hydroxylated monoclinic HfO₂(-111) surface (2.3 terminal OH/nm², 2.3 bridging OH/nm²), Hf atom (in C9H17HfN2; bonded to 2 N and 5 C, and to 2 O of the surface) of the adsorbed product of the step O-H* + HfCp(NMe2)3 → O-Hf(C5H5)(NMe2)2* + HNMe2, coverage 0.76 per nm² | HSE06 ΔSCF on r2SCAN+rVV10 geometries (remark: its lab check passed, but had no case like this; its calibration, in a metal, may not carry over; the product may have lower forms; less sure for a transition metal in a compound) | Hf 4f7/2 BE (vs. E_vac of the adsorbate-free surface, one-point calibration to experiment): 21.01 eV
amorphous mixed oxide of indium, gallium and zinc in the atomic proportions 1:3:6, O atom (neighbours Ga at 1.82 Å (which has 3 O), Ga at 1.85 Å (4 O), In at 2.28 Å (5 O); 3.26 Å from the defect) at an O vacancy (charge +1; the missing O was bonded to 1 Ga and 3 Zn; nearest metals Ga at 1.8 Å, Zn at 1.9 Å, Zn at 2.3 Å, Zn at 2.7 Å and Zn at 3.0 Å) | HSE06 on r2SCAN geometries (remark: not checked against measurements; a learned potential made the glass; this form is never the stable one in HSE06) | ¹⁷O Fermi contact term: -23.5 MHz | ¹⁷O hyperfine tensor eigenvalue closest to zero: -14.6 MHz | principal ¹⁷O hyperfine coupling constant of intermediate magnitude: -15.2 MHz | ¹⁷O HFC tensor principal value of greatest magnitude: -40.6 MHz
the gas-phase dissociative electron attachment e⁻ + AsH2I → AsHI + H⁻ | ωB97M-V//ωB97X-D3(BJ) (remark: not checked against measurements) | E_th (thermochemical, 0 K): 2.15 eV
AlH(N(CH3)3) adsorbed on Al-terminated RuAl(100) | RPBE//rev-vdW-DF2 (remark: the same calculation in rev-vdW-DF2 missed its lab check) | ΔE_form (ref. Al(s), CH₄(g), NH₃(g), H₂(g)): 3.53 eV
the reaction Al(EtCp)Cl2* → Al(EtCp)Cl* + Cl* on Al/Ir-terminated IrAl(110) | RPBE//rev-vdW-DF2 (remark: this method puts whole depositions too far uphill) | energy change of the surface reaction, each species adsorbed on its own: -0.01 eV
melt-quenched amorphous InGaZnO₄ (quench rate 3 K/ps), O atom (neighbours Zn at 1.88 Å (which has 4 O), Ga at 1.91 Å (5 O), In at 2.09 Å (6 O)), defect-free, quenched sample 3, 1 eV broadening, energy scale calibrated to ZnO's measured peak | r2SCAN with a full core hole (remark: such values missed their lab check; a learned potential made the glass) | X-ray absorption onset E_onset at the O K edge (0.25 Mb criterion): 531.87 eV | center of gravity of the O K-edge absorption from 528 to 548 eV: 538.57 eV | position of the 1st of 2 absorption peaks at the O K edge: 534.0 eV | absorption peak position E_peak at the O K edge (peak 2 of 2): 536.5 eV
a-In-Ga-O (cation ratio In:Ga = 1:2), O atom (bonded to 1 In and 3 Ga at 1.87 to 2.29 Å), defect-free, quenched sample 1 | HSE06 on r2SCAN geometries (remark: such values missed their lab check; a learned potential made the glass) | ¹⁷O quadrupolar coupling constant C_Q: -3.03 MHz
aqueous Si–N bond cleavage in Si(NH₂)₃-NHSiH₃ (Si3N4 cluster model) by H2O with the assistance of H₃PO₄, 3 further explicit waters, etchant at 1 mol/L, associative path | PBE0-D3(BJ)/SMD//B3LYP-D4 (remark: this method missed its lab check; the change with temperature is unreliable; probably overstates the barrier, as another protonated group would leave first; ωB97M-V's Si-N barriers are far below those from measured etch rates) | log₁₀(k_TST/s⁻¹) per bond (80 °C, [etchant] = 1 M): 1.4 | log₁₀(k_TST/s⁻¹) per bond (160 °C, [etchant] = 1 M): 3.7
amorphous mixed oxide of indium, gallium and zinc in the atomic proportions 2:1:3, Zn atom (bonded to 5 O; 3.39 Å from the defect) at interstitial H (charge -1; as a hydroxyl; nearest metals Zn at 2.5 Å, Zn at 2.6 Å, In at 2.7 Å, In at 2.9 Å and Zn at 2.9 Å) | HSE06 on r2SCAN geometries (remark: such values missed their lab check; a learned potential made the glass; it may ionize in a larger cell; metals trap two of the electrons, and in HSE06 such forms are almost never as stable as charge +1) | electric quadrupole interaction constant C_Q(⁶⁷Zn): -28.4 MHz
gas-phase reaction Ga(hmds)3 → Ga(hmds)2 + hmds, hmds: bis(trimethylsilyl)amido | PBE0-D3(BJ) | Ga-N bond distance to the departing ligand in the reactant complex: 1.854 Å | overall Wiberg-Mayer bond order between the leaving ligand and the rest of the complex: 0.86 | relaxed stretching force constant of the bond being broken: 289 N/m | atoms-in-molecules (AIM) charge on the leaving ligand in the reactant: -0.57 e | vertical electronic dissociation energy (unrelaxed fragments): 428 kJ/mol
SiO₂ film on the Si(001) substrate in model 3, O atom (bonded to 1 H at 1.05 Å and 2 Si at 1.72 Å; bonded to the added H; 4.2 Å into the amorphous SiO2 from the interface) at interstitial H (charge +1; 4.8 Å into the amorphous SiO2 from the interface) in a stack | r2SCAN ΔSCF on HSE06 geometries (remark: atoms' shifts narrowly missed their lab check; one small model of the interface) | O 1s binding energy shift relative to the average inside the defect-free amorphous SiO₂: 2.88 eV
Ru–CH₃CH bond cleavage in adsorbed Ru(CH₃CH), giving Ru* + CH₃CH*, on Ru(10-15) | rev-vdW-DF2 (remark: this method missed its lab check) | barrier height from the adsorbed reactant to the transition state: 0.73 eV
gas-phase proton-transfer reaction AlCl₃ + H₂O₂ → Al(OOH)Cl₂ + HCl | collision-limit rate theory on PW6B95-D3(BJ)//ωB97X-D3(BJ) (remark: the same calculation in ωB97M-V missed its lab check on rates; no saddle was found, and the real rate may be far lower; a second search found a slower path, over a saddle) | base-10 logarithm of an upper limit to the limiting high-pressure rate constant k_∞ in cm³ molecule⁻¹ s⁻¹ at 100 °C: -10.4 | base-10 logarithm of an upper limit to the limiting high-pressure rate constant k_∞ in cm³ molecule⁻¹ s⁻¹ at 200 °C: -10.2 | base-10 logarithm of an upper limit to the limiting high-pressure rate constant k_∞ in cm³ molecule⁻¹ s⁻¹ at 300 °C: -10.1 | base-10 logarithm of an upper limit to the limiting high-pressure rate constant k_∞ in cm³ molecule⁻¹ s⁻¹ at 400 °C: -10.0
CH₃NHCHCH₂(ads) → CH₃NHCCH₂(ads) + H(ads) on the Rh(111) surface | RPBE//rev-vdW-DF2 (remark: not checked against measurements) | energy change of the surface reaction, each species adsorbed on its own: 0.12 eV
substitutional defect Ir_W in an unsupported 2H-WSe₂ sheet one monolayer thick | r2SCAN+rVV10 (remark: not checked against measurements) | formation energy of the uncharged defect relative to face-centred cubic iridium and body-centred cubic tungsten: 3.27 eV
wurtzite GaN (P63mc), interstitial Zn, charge +2, no free-carrier scattering, 1e20 defects/cm³, averaged over directions | HSE06 (partly with r2SCAN force constants) + T-matrix and Boltzmann transport (remark: the same calculation in r2SCAN missed its lab check on dopants that give free carriers; the defect's scattering is probably a little low) | lattice contribution to thermal conductivity at 300 K including boundary scattering with L_b = 20 nm: 14.2 W/(m K) | lattice contribution to thermal conductivity at 300 K including boundary scattering with L_b = 100 nm: 27.7 W/(m K) | lattice contribution to thermal conductivity at 300 K including boundary scattering with L_b = 1000 nm: 50.8 W/(m K)